[r2SCAN+rVV10] Si(100)-(2×1), with one H on each dimer atom, reaction Si-H* + SiHCl3 → Si-Cl* + SiH2Cl2 (ligand's swap with surface hydrogen), 1.18 nm² cell (remark: not checked against measurements): adsorption energy prior to reaction (negative values indicate binding) = -0.31 eV, energy of reaction ΔE_r (reactants and products both separated) = 0.03 eV, energy of the adsorbed products relative to the separated reactants, prior to desorption = -0.24 eV, desorption energy of the gas-phase product = 0.26 eV
[r2SCAN+rVV10] amorphous SiO2 with 4.1 OH per nm², reaction O-H* + SiMe3(NEt2) → O-SiMe3* + HNEt2 (first ligand exchange), 1.45 nm² cell (remark: not checked against measurements; one patch of a glass that a learned potential made; the reference surface relaxed to a lower form): adsorption energy prior to reaction, negative for binding = -1.04 eV, E_rxn (separated products vs. separated reactants) = -1.03 eV, reaction energy at the most stable site found, from separated reactants to separated products = -1.09 eV, ΔE_rxn from the separated reactants to the adsorbed products, prior to desorption = -1.57 eV, desorption energy of the gaseous product = 0.55 eV
[r2SCAN+rVV10] amorphous Si3N4 surface with 4.3 F/nm² and 4.3 NH/nm², etch step (*N)3SiF + HF(g) → (*N)2SiF2 + *NH (HF breaking the Si-N back bond), fourfold-coordinated Si, initially 1.58 Å from F and 1.73/1.77/1.80 Å from its N neighbors, 1.80 Å bond dissociates, 1.16 nm² simulation cell (remark: not checked against measurements; one patch of a glass that a learned potential made; one site of one small amorphous model; the surface is metastable, as it has a lower form): pre-reaction adsorption energy (negative = favorable) = -0.50 eV
[RPBE//r2SCAN+rVV10] unpassivated TiN(100) surface, reaction Ru(dmbd)(CO)3 → Ru(dmbd)(CO)2* + CO* (dissociative adsorption; dmbd = 2,3-dimethylbutadiene), A = 1.16 nm² per surface cell (remark: not checked against measurements): adsorption energy prior to reaction, negative for binding = 0.66 eV
[RPBE//r2SCAN+rVV10] bare Si(001)-2×1 surface with one Ge atom buried just below the reaction site, reaction AsH3(g) → AsH2* + H* (dissociative adsorption) at the two atoms of one dimer (bare Si and bare Si), A = 2.36 nm² per surface cell (remark: not checked against measurements): adsorption energy prior to reaction, negative for binding = -0.45 eV, reaction energy from separated reactants to product = -1.87 eV
[RPBE//r2SCAN+rVV10] β-ZrF4(100) decorated with a single ZrF4 unit, ligand transfer F* + HCl → Cl* + HF, which hands Cl to the added Zr atom (originally bonded to 6 F), surface area of 1.54 nm² per cell (remark: not checked against measurements): pre-reaction adsorption energy, negative for a bound state = -0.07 eV, reaction energy at infinite separation of both reactants and products = 0.45 eV, ΔE_rxn (separated reactants → adsorbed products, before desorption) = 0.11 eV, product desorption energy = 0.34 eV
[ωB97M-V//r2SCAN+rVV10] AlN(10-10) with NH2 on every surface Al and H on every surface N, one per atom, reaction N-AlCl2* + N2H4 → N-AlCl(NHNH2)* + HCl (co-reactant's ligand exchange; following N-H* + AlCl3 → N-AlCl2* + HCl; the grafted Al is bonded to one N and two NH2 of the surface), A = 0.93 nm² per surface cell (remark: not checked against measurements): adsorption energy prior to reaction, negative for binding = -0.65 eV, E_rxn (separated products vs. separated reactants) = 1.27 eV, reaction energy at the most stable site found, from separated reactants to separated products = 0.94 eV, ΔE_rxn from the separated reactants to the adsorbed products, prior to desorption = 0.18 eV, desorption energy of the gaseous product = 1.09 eV
[rev-vdW-DF2//r2SCAN+rVV10] HfF4(100) with one added HfF4 unit, ligand transfer F* + TiCl4 → Cl* + TiFCl3, which hands Cl to the added Hf atom (originally bonded to 6 F), 1.52 nm² cell (remark: not checked against measurements): pre-reaction adsorption energy, negative for a bound state = -0.72 eV, reaction energy at infinite separation of both reactants and products = 0.07 eV, ΔE_rxn (separated reactants → adsorbed products, before desorption) = -0.70 eV, product desorption energy = 0.78 eV
[HSE06-D3(BJ)//r2SCAN+rVV10 with a ωB97M-V cluster correction] Si(001)-(2×1):H surface, apart from the reacting sites, reaction SiHCl3(g) → SiHCl2* + Cl* (dissociative adsorption; SiHCl2 goes to the Sn atom and Cl to the Si atom) at the two atoms of one dimer (bare Si and bare Sn), A = 2.36 nm² per surface cell (remark: not checked against measurements): adsorption energy prior to reaction, negative for binding = -0.54 eV, reaction energy from separated reactants to product = -2.03 eV
[ωB97M-V//r2SCAN+rVV10] 4H-SiC(0001), with one OH on each top Si atom, reaction O-H* + HfCl4 → O-HfCl3* + HCl (first ligand exchange), A = 0.98 nm² per surface cell (remark: not checked against measurements; on the hexagonally stacked one of this polytype's two terraces): adsorption energy prior to reaction, negative for binding = -1.27 eV, E_rxn (separated products vs. separated reactants) = -1.21 eV, ΔE_rxn from the separated reactants to the adsorbed products, prior to desorption = -1.58 eV, desorption energy of the gaseous product = 0.37 eV
[rev-vdW-DF2//r2SCAN+rVV10] otherwise bare β2(2×4)-reconstructed GaAs(001) surface, reaction PH3(g) + CH3* → PH2* + CH4(g) (exchange with a surface group; the molecule's H atom bonds to the surface group's C atom, and the rest of the molecule stays on the surface) at a surface Ga atom at the trench's edge, H adsorbed on a neighbouring As atom, 2.55 nm² slab cell (remark: not checked against measurements): adsorption energy prior to reaction, negative for binding = -0.63 eV, E_rxn (separated products vs. separated reactants) = -0.14 eV, ΔE_rxn from the separated reactants to the adsorbed products, prior to desorption = -0.35 eV, desorption energy of the gaseous product = 0.20 eV
[HSE06-D3(BJ)//r2SCAN+rVV10] otherwise H-covered Si(001)-2×1, reaction Si2H6(g) → SiH3* + SiH3* (dissociative adsorption; SiH3 goes to the Si atom and SiH3 to the Ga atom) at the two atoms of one dimer (bare Si and bare Ga), 2.36 nm² cell (remark: not checked against measurements): adsorption energy prior to reaction, negative for binding = -0.61 eV
[RPBE//r2SCAN+rVV10] otherwise clean GaN(11-20), reaction H2O(g) + H* → OH* + H2(g) (exchange with a surface group; the molecule's H atom bonds to the surface group's H atom, and the rest of the molecule stays on the surface) at a surface Ga atom, in-plane supercell area of 1.14 nm² (remark: not checked against measurements): adsorption energy prior to reaction (negative values indicate binding) = -1.09 eV, energy of reaction ΔE_r (reactants and products both separated) = -0.31 eV, energy of the adsorbed products relative to the separated reactants, prior to desorption = -0.22 eV, desorption energy of the gas-phase product = -0.08 eV
[r2SCAN+rVV10] AlAs(110) surface without adsorbates, reaction AsH3(g) → AsH2* + H* (dissociative adsorption; AsH2 goes to the Al atom and H to the As atom) at two bonded surface atoms (bare Al and bare As), A = 1.36 nm² per surface cell (remark: not checked against measurements): adsorption energy prior to reaction, negative for binding = -0.82 eV, reaction energy from separated reactants to product = -0.26 eV, ΔE_rxn from the separated reactants to the product, at the most favourable site found = -0.82 eV
[r2SCAN+rVV10] Ge(100)-2×1 with both atoms of every dimer capped by a single H, reaction Ge-H* + ZnEt2 → Ge-ZnEt* + C2H6 (ligand exchange on a hydrogen-ended surface), A = 1.28 nm² per surface cell (remark: not checked against measurements): adsorption energy prior to reaction, negative for binding = -0.58 eV, E_rxn (separated products vs. separated reactants) = -1.29 eV, ΔE_rxn from the separated reactants to the adsorbed products, prior to desorption = -1.53 eV, desorption energy of the gaseous product = 0.24 eV
[rev-vdW-DF2//r2SCAN+rVV10] otherwise H-covered Si(001)-2×1, with one P atom just under the site, reaction SiHCl3(g) → SiHCl2* + Cl* (dissociative adsorption) at the two atoms of one dimer (bare Si and bare Si), 2.36 nm² cell (remark: not checked against measurements): adsorption energy prior to reaction, negative for binding = -0.39 eV, reaction energy from separated reactants to product = -1.46 eV
[r2SCAN+rVV10] aminated monoclinic HfO2(001), with 3.8 bridging NH2 and 3.8 bridging OH per nm², reaction N-H* + HfCl4 → N-HfCl3* + HCl (first ligand exchange), A = 1.06 nm² per surface cell (remark: not checked against measurements): adsorption energy prior to reaction, negative for binding = -2.40 eV, reaction energy at the most stable site found, from separated reactants to separated products = -0.97 eV
[rev-vdW-DF2//r2SCAN+rVV10] MgCl2(10-14) surface, ligand transfer Cl* + Al(CH3)3 → CH3* + AlCl(CH3)2, which hands CH3 to a top Mg atom (originally bonded to 5 Cl), surface area of 1.56 nm² per cell (remark: not checked against measurements): pre-reaction adsorption energy, negative for a bound state = -0.93 eV, reaction energy at infinite separation of both reactants and products = 0.85 eV
[RPBE//r2SCAN+rVV10] clean InP(001)-(2×4) in the mixed-dimer model, reaction AsH3(g) → AsH2* + H* (dissociative adsorption; AsH2 goes to the In atom and H to the P atom) at the two atoms of one dimer (bare In and bare P), A = 2.77 nm² per surface cell (remark: not checked against measurements): adsorption energy prior to reaction, negative for binding = 0.03 eV, reaction energy from separated reactants to product = -0.69 eV
[RPBE//r2SCAN+rVV10] unmodified (10-10) surface of B4-type (wurtzite) ZnO, ligand transfer O* + TiF4 → O-TiF3* + F*, which hands F to a top Zn atom (originally bonded to 3 O), surface area of 1.34 nm² per cell (remark: not checked against measurements): pre-reaction adsorption energy, negative for a bound state = -0.74 eV
[ωB97M-V//r2SCAN+rVV10] hydroxylated monoclinic ZrO2(-111), with 4.5 bridging OH per nm², reaction (O)2Zr(NEtMe)2* + H2O → (O)2Zr(NEtMe)(OH)* + HNEtMe (co-reactant's ligand exchange; following O-H* + Zr(NEtMe)4 → O-Zr(NEtMe)3* + HNEtMe and then O-H* + O-Zr(NEtMe)3* → (O)2Zr(NEtMe)2* + HNEtMe; the grafted Zr is bonded to four O of the surface), 1.33 nm² cell (remark: not checked against measurements; the reference surface relaxed to a lower form): adsorption energy prior to reaction, negative for binding = -1.42 eV, E_rxn (separated products vs. separated reactants) = 0.74 eV, reaction energy at the most stable site found, from separated reactants to separated products = -0.43 eV, ΔE_rxn from the separated reactants to the adsorbed products, prior to desorption = -1.29 eV, desorption energy of the gaseous product = 2.03 eV
[RPBE//r2SCAN+rVV10] bare (0001) surface of α-Al2O3, etch step CH3F(g) → CH3 (on 1 O) + F (on 1 Al) (CH3F breaking its C-F bond), surface area of 1.37 nm² per cell (remark: not checked against measurements): pre-reaction adsorption energy, negative for a bound state = -0.45 eV, reaction energy relative to the separated reactants = -1.22 eV